According to LAK on r2SCAN geometries, an O atom (bonded to 2 Ga and 1 Zn at 1.83 to 2.04 Å) in amorphous multicomponent oxide with In, Ga and Zn cations in a mole ratio of 1:3:2 (quenched structure 3, no defects) (remark: such values missed their lab check; a learned potential made the glass; the sign means little, as η is near 1) has a ¹⁷O C_Q of -4.35 MHz.
At the DFT (r2SCAN) level, an O atom (bonded to 1 In and 2 Ga at 1.81 to 2.11 Å) in amorphous multicomponent oxide with In, Ga and Zn cations in a mole ratio of 3:1:1 (quenched structure 3, no defects) (remark: such values missed their lab check; a learned potential made the glass) shows a ¹⁷O C_Q of 4.90 MHz and an electric field gradient asymmetry parameter of 0.60.
At the DFT (PBEsol) level, planar-constrained hexagonal h-AlN with 25% of the cations replaced by Mg and 25% by Si (cell and ions relaxed to zero stress, single Al<sub>24</sub>Mg<sub>12</sub>Si<sub>12</sub>N<sub>48</sub> SQS cell) (remark: not checked against measurements) shows a unit-cell dimension a of 3.320 angstrom and a c of 4.160 angstrom.
At the a collision-limit estimate on CCSD(T)//PBE0-D3(BJ) level, the gas-phase reaction [Al(SH)3]2 → 2 Al(SH)3 (remark: not checked against measurements) shows a maximum possible log10 k∞ at 200 °C, k∞ in s⁻¹ of 4.2, a maximum possible log10 k∞ at 300 °C, k∞ in s⁻¹ of 6.8 and a maximum possible log10 k∞ at 400 °C, k∞ in s⁻¹ of 8.6.